With HSE06 on r²SCAN geometries, we obtain for an O atom (neighbours Zn at 2.02 Å (which has 4 O), In at 2.15 Å (6 O), In at 2.24 Å (6 O), In at 2.31 Å (5 O); 3.21 Å from the defect) at an O vacancy (charge +1; the missing O was bonded to 2 In and 1 Zn; nearest metals In at 2.1 Å, In at 2.1 Å, Zn at 2.7 Å, Zn at 3.6 Å and Zn at 3.7 Å) in reduced-density amorphous InGaZnO4 (ρ = 5.53 g cm⁻³) (remark: a learned potential made the glass; it may ionize in a larger cell; this form is never the stable one in HSE06) a net s spin on the atom (in its PAW sphere) of 0.005 electrons and a net p spin on the atom (in its PAW sphere) of 0.032 electrons.
Calculations on an O atom (neighbours Zn at 1.94 Å (which has 4 O), Ga at 2.00 Å (5 O), In at 2.24 Å (5 O), In at 2.26 Å (5 O); 2.63 Å from the defect) at interstitial H (charge 0; as H on metal; nearest metals Zn at 1.7 Å, Zn at 1.8 Å, In at 2.9 Å, In at 3.3 Å and In at 3.5 Å) in amorphous In-Ga-Zn oxide (In:Ga:Zn = 2:1:2) with LAK on r²SCAN geometries (remark: a learned potential made the glass; the structure isn't a minimum in HSE06; this form is never the stable one in HSE06) yield a net s spin on the atom (in its PAW sphere) of 0.003 electrons and a net p spin on the atom (in its PAW sphere) of 0.085 electrons.
Calculations on an In atom (neighbours O at 2.11, 2.11, 2.19, 2.23 and 2.32 Å; nearest metal Zn at 2.95 Å; 2.37 Å from the defect) at an O vacancy (charge +1; the missing O was bonded to 3 In and 1 Zn; nearest metals In at 2.0 Å, Zn at 2.0 Å, In at 2.4 Å, In at 2.8 Å and Zn at 3.7 Å) in amorphous In-Ga-Zn oxide (In:Ga:Zn = 1:1:2) with HSE06 on r²SCAN geometries (remark: a learned potential made the glass; this form is never the stable one in HSE06) yield a net s spin on the atom (in its PAW sphere) of 0.012 electrons, a net p spin on the atom (in its PAW sphere) of 0.010 electrons and a net d spin on the atom (in its PAW sphere) of 0.003 electrons.
Calculations on an In atom (neighbours O at 2.08, 2.14, 2.16, 2.17 and 2.19 Å; H at 2.43 Å; nearest metal Zn at 3.05 Å; 2.43 Å from the defect) at interstitial H (charge 0; as H on metal; nearest metals Zn at 1.7 Å, Zn at 1.8 Å, In at 2.4 Å, Zn at 3.2 Å and In at 3.3 Å) in amorphous indium-zinc oxide (1:1 In:Zn) with r2SCAN (remark: a learned potential made the glass; the structure isn't a minimum in HSE06; this form is never the stable one in HSE06) yield a net s spin on the atom (in its PAW sphere) of -0.002 electrons, a net p spin on the atom (in its PAW sphere) of -0.002 electrons and a net d spin on the atom (in its PAW sphere) of 0.002 electrons.
With r2SCAN, we obtain for an H atom (neighbours Zn at 1.77 Å (which has 4 O), In at 1.94 Å (4 O), Zn at 1.95 Å (3 O); nearest O at 2.54 and 2.61 Å) at an O vacancy holding two H (charge +1; as two H on metals; the missing O was bonded to 2 In and 2 Zn; nearest metals Zn at 2.0 Å, In at 2.0 Å, Zn at 2.2 Å, In at 2.9 Å and Ga at 3.0 Å) in amorphous In-Ga-Zn oxide (In:Ga:Zn = 1:1:4) (remark: a learned potential made the glass; the structure isn't a minimum in HSE06; this form is never the stable one in HSE06) a net s spin on the atom (in its PAW sphere) of 0.018 electrons.
Calculations on an O atom (neighbours Ga at 1.85 Å (which has 3 O), Ga at 1.89 Å (4 O), Zn at 1.93 Å (4 O); 3.13 Å from the defect) at an O vacancy (charge +1; the missing O was bonded to 2 Ga and 1 Zn; nearest metals Ga at 1.9 Å, Ga at 1.9 Å, Ga at 3.5 Å, Ga at 3.6 Å and Zn at 3.6 Å) in amorphous Ga-Zn oxide (Ga:Zn = 1:1) with HSE06 on r²SCAN geometries (remark: a learned potential made the glass; the structure isn't a minimum in HSE06; this form is never the stable one in HSE06) yield a net s spin on the atom (in its PAW sphere) of 0.005 electrons and a net p spin on the atom (in its PAW sphere) of 0.056 electrons.
Calculations on an O atom (neighbours Ga at 1.87 Å (which has 3 O), Ga at 2.05 Å (5 O), Zn at 2.11 Å (4 O), Ga at 2.16 Å (5 O); 2.61 Å from the defect) at an O vacancy (charge +1; the missing O was bonded to 2 Ga and 1 Zn; nearest metals Ga at 1.5 Å, Zn at 2.3 Å, Ga at 2.4 Å, Ga at 3.0 Å and Zn at 3.5 Å) in amorphous gallium-zinc oxide (5:1 Ga:Zn) with r2SCAN (remark: a learned potential made the glass; this form is never the stable one in HSE06) yield a net s spin on the atom (in its PAW sphere) of 0.005 electrons and a net p spin on the atom (in its PAW sphere) of 0.061 electrons.
With HSE06 on r²SCAN geometries, we obtain for a Zn atom (neighbours O at 1.97, 1.98, 2.01 and 2.04 Å; H at 1.82 Å; nearest metal Zn at 2.82 Å; 1.82 Å from the defect) at interstitial H (charge 0; as H on metal; nearest metals Zn at 1.8 Å, Zn at 1.8 Å, Zn at 2.7 Å, Zn at 2.9 Å and Zn at 2.9 Å) in amorphous gallium-zinc oxide (1:5 Ga:Zn) (remark: a learned potential made the glass; this form is never the stable one in HSE06) a net s spin on the atom (in its PAW sphere) of -0.011 electrons, a net p spin on the atom (in its PAW sphere) of -0.001 electrons and a net d spin on the atom (in its PAW sphere) of 0.065 electrons.
Calculations on an In atom (neighbours O at 2.05, 2.24, 2.26, 2.29 and 2.57 Å; nearest metal Ga at 2.90 Å; 1.96 Å from the defect) with the most spin in its sphere at an O vacancy (charge +1; the missing O was bonded to 3 In; nearest metals In at 2.0 Å, In at 2.2 Å, In at 2.8 Å, Ga at 3.3 Å and Ga at 3.9 Å) in amorphous In-Ga-Zn-O (In:Ga:Zn = 1:2:1) with HSE06 on r²SCAN geometries (remark: a learned potential made the glass; this form is never the stable one in HSE06) yield a net s spin on the atom (in its PAW sphere) of 0.110 electrons, a net p spin on the atom (in its PAW sphere) of 0.053 electrons and a net d spin on the atom (in its PAW sphere) of 0.009 electrons.
Calculations on an In atom (neighbours O at 2.09, 2.09, 2.16 and 2.24 Å; H at 2.23 Å; nearest metal Ga at 2.83 Å; 2.1 Å from the defect) at an O vacancy holding one H (charge 0; as H on metal; the missing O was bonded to 2 In, 1 Ga and 1 Zn; nearest metals In at 2.0 Å, In at 2.1 Å, In at 2.5 Å, Zn at 2.6 Å and Ga at 3.2 Å) in amorphous In-Ga-Zn oxide (In:Ga:Zn = 3:1:1) with HSE06 on r²SCAN geometries (remark: a learned potential made the glass; this form is never the stable one in HSE06) yield a net s spin on the atom (in its PAW sphere) of 0.051 electrons, a net p spin on the atom (in its PAW sphere) of 0.037 electrons and a net d spin on the atom (in its PAW sphere) of 0.010 electrons.
With r2SCAN, we obtain for an O atom (neighbours Zn at 1.90 Å (which has 4 O), Zn at 1.93 Å (4 O), Zn at 2.05 Å (4 O), In at 2.30 Å (5 O); 2.5 Å from the defect) at interstitial H (charge 0; as H on metal; nearest metals Zn at 1.8 Å, In at 2.0 Å, Zn at 2.8 Å, Zn at 2.9 Å and Zn at 3.0 Å) in amorphous indium-zinc oxide (1:5 In:Zn) (remark: a learned potential made the glass; the structure isn't a minimum in HSE06; this form is never the stable one in HSE06) a net s spin on the atom (in its PAW sphere) of 0.003 electrons and a net p spin on the atom (in its PAW sphere) of 0.067 electrons.
With LAK on r²SCAN geometries, we obtain for an In atom (neighbours O at 2.05, 2.09 and 2.14 Å; nearest metal Zn at 3.14 Å; 1.86 Å from the defect) with the most spin in its sphere at an O vacancy holding one H (charge 0; as H on metal; the missing O was bonded to 1 In and 2 Ga; nearest metals In at 1.9 Å, Zn at 2.0 Å, In at 2.4 Å, In at 2.5 Å and Ga at 3.4 Å) in amorphous In-Ga-Zn-O (In:Ga:Zn = 4:1:1) (remark: a learned potential made the glass; the structure isn't a minimum in HSE06; this form is never the stable one in HSE06) a net s spin on the atom (in its PAW sphere) of 0.122 electrons, a net p spin on the atom (in its PAW sphere) of 0.102 electrons and a net d spin on the atom (in its PAW sphere) of -0.005 electrons.
Calculations on an O atom (neighbours Ga at 1.84 Å (which has 4 O), Ga at 1.90 Å (5 O), Ga at 2.16 Å (4 O), Ga at 2.25 Å (5 O); 2.34 Å from the defect) at an O vacancy (charge +1; the missing O was bonded to 1 In, 2 Ga and 1 Zn; nearest metals Ga at 1.8 Å, Ga at 2.3 Å, In at 2.3 Å, Zn at 2.8 Å and Ga at 3.4 Å) in amorphous In-Ga-Zn-O (In:Ga:Zn = 2:3:1) with LAK on r²SCAN geometries (remark: a learned potential made the glass; this form is never the stable one in HSE06) yield a net s spin on the atom (in its PAW sphere) of 0.006 electrons and a net p spin on the atom (in its PAW sphere) of 0.048 electrons.
Calculations on an O atom (neighbours Ga at 1.84 Å (which has 3 O), Ga at 1.88 Å (4 O), Zn at 1.97 Å (4 O); 2.86 Å from the defect) at an O vacancy holding one H (charge 0; as H on metal; the missing O was bonded to 3 Ga; nearest metals Ga at 1.7 Å, Ga at 1.9 Å, Ga at 2.2 Å, Zn at 3.1 Å and Ga at 3.1 Å) in amorphous gallium-zinc oxide (2:1 Ga:Zn) with r2SCAN (remark: a learned potential made the glass; this form is never the stable one in HSE06) yield a net s spin on the atom (in its PAW sphere) of 0.007 electrons and a net p spin on the atom (in its PAW sphere) of 0.067 electrons.
Calculations on an O atom (neighbours Ga at 1.82 Å (which has 3 O), Zn at 1.89 Å (4 O), Zn at 1.91 Å (4 O); 2.72 Å from the defect) at an O vacancy (charge +1; the missing O was bonded to 1 Ga and 3 Zn; nearest metals Ga at 1.8 Å, Zn at 1.9 Å, Zn at 2.3 Å, Zn at 2.7 Å and Zn at 3.0 Å) in amorphous In-Ga-Zn-O (In:Ga:Zn = 1:3:6) with LAK on r²SCAN geometries (remark: a learned potential made the glass; this form is never the stable one in HSE06) yield a net s spin on the atom (in its PAW sphere) of 0.005 electrons and a net p spin on the atom (in its PAW sphere) of 0.069 electrons.
Calculations on a Ga atom (neighbours O at 1.82, 1.83, 1.87 and 1.90 Å; nearest metal Zn at 3.03 Å; 4.18 Å from the defect) at interstitial H (charge 0; as H on metal; nearest metals Zn at 1.7 Å, Ga at 1.9 Å, Ga at 2.7 Å, Zn at 2.9 Å and Ga at 2.9 Å) in amorphous gallium-zinc oxide (1:2 Ga:Zn) with HSE06 on r²SCAN geometries (remark: a learned potential made the glass; the structure isn't a minimum in HSE06; this form is never the stable one in HSE06) yield a net s spin on the atom (in its PAW sphere) of 0.001 electrons, a net p spin on the atom (in its PAW sphere) of 0.004 electrons and a net d spin on the atom (in its PAW sphere) of 0.002 electrons.
With r2SCAN, we obtain for a Ga atom (neighbours O at 1.80, 1.83 and 1.89 Å; nearest metal Ga at 3.17 Å; 1.89 Å from the defect) with the most spin in its sphere at an O vacancy (charge +1; the missing O was bonded to 2 Ga and 1 Zn; nearest metals Ga at 1.9 Å, Zn at 2.0 Å, Ga at 2.2 Å, Ga at 3.7 Å and Zn at 3.9 Å) in amorphous In-Ga-Zn oxide (In:Ga:Zn = 1:3:2) (remark: a learned potential made the glass; this form is never the stable one in HSE06) a net s spin on the atom (in its PAW sphere) of 0.046 electrons, a net p spin on the atom (in its PAW sphere) of 0.072 electrons and a net d spin on the atom (in its PAW sphere) of 0.009 electrons.
With HSE06 on r²SCAN geometries, we obtain for an In atom (neighbours O at 2.12, 2.16, 2.16, 2.17, 2.24 and 2.29 Å; nearest metal Ga at 3.16 Å; 5.08 Å from the defect) at an O vacancy (charge +1; the missing O was bonded to 2 In and 2 Ga; nearest metals Ga at 1.7 Å, In at 2.0 Å, In at 2.4 Å, Ga at 2.5 Å and Ga at 3.4 Å) in amorphous indium-gallium oxide (1:2 In:Ga) (remark: a learned potential made the glass; this form is never the stable one in HSE06) a net s spin on the atom (in its PAW sphere) of 0.003 electrons, a net p spin on the atom (in its PAW sphere) of 0.001 electrons and a net d spin on the atom (in its PAW sphere) of 0.001 electrons.
With LAK on r²SCAN geometries, we obtain for an O atom (neighbours Ga at 1.85 Å (which has 3 O), In at 2.17 Å (6 O), In at 2.22 Å (6 O); 3.18 Å from the defect) at an O vacancy (charge +1; the missing O was bonded to 2 In, 1 Ga and 1 Zn; nearest metals Ga at 1.8 Å, In at 2.2 Å, In at 2.6 Å, Zn at 2.7 Å and Ga at 3.7 Å) in amorphous In-Ga-Zn-O (In:Ga:Zn = 3:1:2) (remark: a learned potential made the glass; it may ionize in a larger cell; this form is never the stable one in HSE06) a net s spin on the atom (in its PAW sphere) of 0.005 electrons and a net p spin on the atom (in its PAW sphere) of 0.054 electrons.
With r2SCAN, we obtain for an In atom (neighbours O at 2.03, 2.05, 2.17, 2.21, 2.31 and 2.47 Å; nearest metal In at 3.07 Å; 4.82 Å from the defect) at an O vacancy (charge +1; the missing O was bonded to 2 In, 1 Ga and 1 Zn; nearest metals Ga at 2.0 Å, Zn at 2.5 Å, In at 2.7 Å, In at 3.1 Å and In at 3.6 Å) in amorphous In-Ga-Zn-O (In:Ga:Zn = 3:2:1) (remark: a learned potential made the glass; it may ionize in a larger cell; this form is never the stable one in HSE06) a net s spin on the atom (in its PAW sphere) of 0.006 electrons, a net p spin on the atom (in its PAW sphere) of 0.002 electrons and a net d spin on the atom (in its PAW sphere) of 0.000 electrons.
Calculations on a Zn atom (neighbours O at 1.89, 1.93 and 2.03 Å; H at 1.66 Å; nearest metal Zn at 2.90 Å; 1.66 Å from the defect) at interstitial H (charge 0; as H on metal; nearest metals Zn at 1.7 Å, Zn at 1.8 Å, Zn at 2.5 Å, Zn at 3.1 Å and In at 3.3 Å) in amorphous indium-zinc oxide (1:2 In:Zn) with LAK on r²SCAN geometries (remark: a learned potential made the glass; the structure isn't a minimum in HSE06; this form is never the stable one in HSE06) yield a net s spin on the atom (in its PAW sphere) of -0.001 electrons, a net p spin on the atom (in its PAW sphere) of 0.017 electrons and a net d spin on the atom (in its PAW sphere) of 0.035 electrons.
With LAK on r²SCAN geometries, we obtain for a Ga atom (neighbours O at 1.80, 1.84 and 1.90 Å; nearest metal Ga at 2.61 Å; 3.78 Å from the defect) at an O vacancy holding one H (charge 0; as H on metal; the missing O was bonded to 3 Ga; nearest metals Ga at 1.7 Å, Ga at 1.8 Å, Ga at 2.4 Å, Ga at 3.0 Å and Ga at 3.2 Å) in amorphous Ga2O3 (a-Ga2O3) (remark: a learned potential made the glass; this form is never the stable one in HSE06) a net s spin on the atom (in its PAW sphere) of 0.061 electrons, a net p spin on the atom (in its PAW sphere) of 0.083 electrons and a net d spin on the atom (in its PAW sphere) of 0.018 electrons.
Calculations on a Ga atom (neighbours O at 1.90, 1.93, 1.93, 1.98 and 2.02 Å; nearest metal Ga at 2.97 Å; 3.43 Å from the defect) at interstitial H (charge 0; as H on metal; nearest metals Zn at 2.0 Å, Ga at 2.1 Å, Ga at 2.6 Å, Ga at 2.9 Å and Ga at 3.2 Å) in amorphous In-Ga-Zn-O (In:Ga:Zn = 1:4:1) with r2SCAN (remark: a learned potential made the glass; this form is never the stable one in HSE06) yield a net s spin on the atom (in its PAW sphere) of -0.001 electrons, a net p spin on the atom (in its PAW sphere) of -0.001 electrons and a net d spin on the atom (in its PAW sphere) of 0.000 electrons.
With r2SCAN, we obtain for an In atom (neighbours O at 2.04, 2.07, 2.08 and 2.10 Å; nearest metal Zn at 3.10 Å; 2.45 Å from the defect) at an O vacancy (charge +1; the missing O was bonded to 2 In and 2 Zn; nearest metals Zn at 1.8 Å, Zn at 2.3 Å, In at 2.4 Å, In at 2.6 Å and Zn at 2.8 Å) in amorphous indium-zinc oxide (1:3 In:Zn) (remark: a learned potential made the glass; it may ionize in a larger cell; this form is never the stable one in HSE06) a net s spin on the atom (in its PAW sphere) of 0.006 electrons, a net p spin on the atom (in its PAW sphere) of 0.001 electrons and a net d spin on the atom (in its PAW sphere) of 0.002 electrons.